{"formula": "Ce3 Li1 Pa3 S8", "sg": "R-3m, rhombohedral", "xc": "r2SCAN meta-GGA", "minimum Li–S interatomic distance [Å]": 2.73, "minimum Pa–S interatomic distance [Å]": 2.77, "minimum Ce–S interatomic distance [Å]": 2.85}
{"formula": "CaPd2Ag3", "sg": "P6/mmm", "xc": "r2SCAN meta-GGA", "Ag–Ag nearest-neighbor distance [Å]": 2.72, "minimum Pd–Ag interatomic distance [Å]": 2.77, "minimum Ca–Pd interatomic distance [Å]": 3.14}
{"formula": "MoSi", "sg": "P4/nmm", "xc": "r2SCAN meta-GGA", "minimum Mo–Si interatomic distance [Å]": 2.57}
{"formula": "As4 Hf2 Ni3 Pd1 Ti1", "sg": "Pm, monoclinic", "xc": "r2SCAN meta-GGA", "minimum Ni–As interatomic distance [Å]": 2.34, "minimum Pd–As interatomic distance [Å]": 2.49, "minimum Ti–As interatomic distance [Å]": 2.50, "minimum Hf–As interatomic distance [Å]": 2.71}
{"formula": "La2 Np1 Rb3 S6", "sg": "C2/m, monoclinic", "xc": "r²SCAN+rVV10", "minimum Np–S interatomic distance [Å]": 2.85, "minimum La–S interatomic distance [Å]": 2.90, "minimum Rb–S interatomic distance [Å]": 3.34}
{"formula": "La6PtAg5", "sg": "Cmmm", "xc": "r2SCAN meta-GGA", "minimum La–Pt interatomic distance [Å]": 3.15, "minimum La–Ag interatomic distance [Å]": 3.19}
{"formula": "Hf6BSb2", "sg": "P-62m", "xc": "r2SCAN meta-GGA", "minimum Hf–B interatomic distance [Å]": 2.52, "minimum Hf–Sb interatomic distance [Å]": 2.94}
{"formula": "Br1 Ga1 Hg3", "sg": "C2, monoclinic", "xc": "r²SCAN+rVV10", "minimum Ga–Br interatomic distance [Å]": 2.56, "minimum Hg–Ga interatomic distance [Å]": 2.62}
{"formula": "Ca2Ag2Au3", "sg": "C2/m", "xc": "r2SCAN meta-GGA", "Ag–Ag nearest-neighbor distance [Å]": 2.79, "minimum Ag–Au interatomic distance [Å]": 2.80, "Au–Au nearest-neighbor distance [Å]": 2.87, "minimum Ca–Au interatomic distance [Å]": 3.00}
{"formula": "K2 P2 S7 Sm1", "sg": "C2, monoclinic", "xc": "r²SCAN+rVV10", "minimum P–S interatomic distance [Å]": 2.00, "minimum Sm–S interatomic distance [Å]": 2.86, "minimum K–S interatomic distance [Å]": 3.16}
{"formula": "Pd2 Pt5 Ti1", "sg": "Pbam, orthorhombic", "xc": "r2SCAN meta-GGA", "minimum Ti–Pt interatomic distance [Å]": 2.70, "minimum Pd–Pt interatomic distance [Å]": 2.72, "Pt–Pt nearest-neighbor distance [Å]": 2.74}
{"formula": "Er1 In1 Rh1", "sg": "P-62m, hexagonal", "xc": "r2SCAN meta-GGA", "minimum Rh–In interatomic distance [Å]": 2.72, "minimum Er–Rh interatomic distance [Å]": 2.97}
{"formula": "Al2 Co3 Mo1", "sg": "P4/mmm, tetragonal", "xc": "r2SCAN meta-GGA", "minimum Co–Al interatomic distance [Å]": 2.44, "minimum Mo–Co interatomic distance [Å]": 2.61}
{"formula": "O4 Pb1 Tc1", "sg": "P21/c, monoclinic", "xc": "r2SCAN meta-GGA", "minimum Tc–O interatomic distance [Å]": 1.76, "minimum Pb–O interatomic distance [Å]": 2.41}
{"formula": "Fe1 Gd1 Ge2 Mn1", "sg": "I-4m2, tetragonal", "xc": "r2SCAN meta-GGA", "minimum Fe–Ge interatomic distance [Å]": 2.47, "minimum Mn–Ge interatomic distance [Å]": 2.47, "minimum Gd–Ge interatomic distance [Å]": 3.11}
{"formula": "Ag2 Cu1 O4 Pt1", "sg": "P2/m, monoclinic", "xc": "r²SCAN+U", "minimum Cu–O interatomic distance [Å]": 1.95, "minimum Pt–O interatomic distance [Å]": 2.00, "minimum Ag–O interatomic distance [Å]": 2.09}